compound, space group, system, functional, specific surface energy [J m⁻²]
D024 ZrPd3, P63/mmc, "(0001) surface, 6.9 Å film", PBEsol, 1.93